First-principles data

Formula  Space group  Case  Theory  Remark  ¹³⁹La isotropic hyperfine coupling constant [MHz]  Anisotropic HF constant b of ¹³⁹La (defined by A∥ = a + 2b) [MHz]
hexagonal La2O3  P-3m1  Hf on La's site next to Hf on La's site, charge -1, spin 1/2, about C1 symmetry, nucleus: La with 7 O at 2.37 to 3.10 Å, with the most spin  DD-PBE0 on HSE06 geometries  this charge is never the stable one; the cell is far too small for this state; the isotropic part lacks core polarization  53.5  8.05
monoclinic hafnium dioxide  P2$_{1}$/c  Ta$_\text{Hf}$-La$_\text{Hf}$ pair, charge -1, spin 1/2, about C1 symmetry, nucleus: La with 7 O at 2.25 to 2.45 Å, part of the defect, 3.35 Å from the atom with the most spin  PBEsol on HSE06 geometries  hardly checked against measurements for such a metal; the isotropic part lacks core polarization  -0.66  0.50